[PBEsol] EuRh2As2 (space group I4/mmm): DOS near E_F (about ±0.2 eV) = 0.910 states/eV per atom, spin polarisation near the Fermi level = 22.92 %, highest spin moment of any atom = 6.504 Bohr magnetons